| Formula | Case | Functional | Remark | Nuclear quadrupole coupling constant C_Q of ¹⁷O [MHz] | Asymmetry η_Q of the quadrupole coupling tensor |
|---|---|---|---|---|---|
| InGaZnO4 in the amorphous phase | O atom (bonded to 2 In, 1 Ga and 1 Zn; 2.54 Å from the defect) at an O vacancy (charge +2; the missing O was bonded to 2 In, 1 Ga and 1 Zn; nearest metals Ga at 2.2 Å, Zn at 2.4 Å, In at 2.4 Å, In at 3.0 Å and Zn at 3.4 Å) | r²SCAN | such values missed their lab check; a learned potential made the glass | 1.52 | 0.31 |